crystal & space group & system & method & temperature of its mean structure's first change of symmetry in dynamics under a potential corrected by DFT [K] \\
\hline
V$_{2}$BeO$_{6}$ & #2 & temperature: 800 & PET-MAD corrected by r2SCAN, by heating in classical dynamics & 75 \\